Computed values

r²SCAN run on HfMnPtRh (F-43m, no. 216) finished: volume = 16 Å³/atom
RPA@r2SCAN run on CdScAsSe (R3m, no. 160) finished: energy of formation = -0.9 eV/atom
PBEsol run on TiIr7 (Fm-3m, no. 225), -1% biaxial strain in the (001) plane (remark: without LO-TO splitting) finished: top optical phonon = 224 cm-1
PBEsol run on nickel monoboride (NiB) (I41/amd, no. 141) finished: transverse speed of sound in a polycrystal = 3.949 km/s, elastic Debye temperature = 662.2 K
rev-vdW-DF2 run on YRu (Pm-3m) (remark: without LO-TO splitting) finished: top optical phonon = 164 cm-1
r²SCAN run on AuAl3P4 (P3m1) finished: volume = 21 Å³/atom
r²SCAN run on Ti2Al3Ag3 (Pm, no. 6) (remark: doubtful: the cells may differ in a second way, such as a distortion that only some of them made, so their differences needn't come from the stated change) finished: volume = 16 Å³/atom
LDA run on Al2BP2As (I-4m2, no. 119) finished: volume = 18 Å³/atom
PBEsol run on WNbSi4 (P4/nmm, no. 129) finished: elastic constant C33 = 475.5 GPa, elastic constant C44 = 206.0 GPa, Poisson's ratio (Hill average) = 0.181, longitudinal speed of sound in a polycrystal = 7.454 km/s, transverse speed of sound in a polycrystal = 4.654 km/s, elastic Debye temperature = 635.1 K
N12 run on Hg2SnSiP4 (I-4, no. 82) finished: volume = 23 Å³/atom
r²SCAN run on IrRhZnAl (F-43m, no. 216), -1.6% biaxial strain in the (110) plane finished: density = 12.32 g/cm³, mean distance to the nearest neighbour = 2.544 Å, shortest distance from Al to its first shell of neighbours = 2.542 Å, longest distance from Al to its first shell of neighbours = 2.597 Å, strain normal to the (110) plane = 1.181 %
PET-OMAD-S (machine-learned potential) run on La2ScSi2 (Immm, no. 71) finished: energy of formation = -0.7 eV/atom
r2SCAN-L run on AgAuSn (I4mm, no. 107) finished: energy of formation = 0.0 eV/atom
r2SCAN+SOC run on Sc6NiRu2Ir3 (C2/m, no. 12) finished: density of states within about 0.4 eV of the Fermi level = 0.334 states/eV per atom
PBEsol+DMFT run on AlB2-type manganese diboride (P6/mmm, no. 191) finished: calculated band gap = 0.0 eV; vs experimental value: band gap 0 eV (a metal, no gap)
HSE06 run on HfPdAgAl (F-43m, no. 216), at 20 GPa finished: volume = 15 Å³/atom